DFT results

Within r²SCAN, tetragonal Y2Pd9Pt (space group P4/mmm) is found to have an electrons per atom (filled shells, Y 4d) of 1.9, a band centre from the Fermi level (filled shells, Y 4d) of -2.87 eV, an electrons per atom (filled shells, Pd 4d) of 9.3, a band centre from the Fermi level (filled shells, Pd 4d) of -2.55 eV, an electrons per atom (filled shells, Pt 5d) of 9.0 and a band centre from the Fermi level (filled shells, Pt 5d) of -2.59 eV.
Within r²SCAN, tetragonal ScCu5Ga2 (space group P4/mmm) is found to have a resistivity times mean free path along worst axis of 16.9 ×10⁻¹⁶ Ω m².